Task: estimate the r²SCAN+rVV10//rev-vdW-DF2 result for dissociation of adsorbed AlF₂I into AlF₂* and I* on Al-terminated ZrAl₃(110) (D0₂₃ structure) (remark: the same calculation in rev-vdW-DF2 missed its lab check).
Answer: activation barrier from the adsorbed reactant 0.10 eV and energy of the transition state relative to the gas-phase reactant -2.55 eV

Task: estimate the HSE06 result for an aluminum atom occupying an indium lattice site paired with a gallium atom occupying an indium lattice site in cubic In₂O₃ (charge +1, spin 1/2, on the In site with 6 O at a mean 2.18 Å and the In site with 6 O at a mean 2.19 Å, about C1 symmetry, nucleus: O with 1 Al at 1.96 Å and 2 In at 2.22 to 2.35 Å, with the most spin).
Answer: principal ¹⁷O hyperfine value (smallest in size) 72.1 MHz, principal ¹⁷O hyperfine value (middle in size) 73.3 MHz, principal ¹⁷O hyperfine value (largest in size) -292 MHz and core-polarization part of the isotropic ¹⁷O hyperfine coupling 105 MHz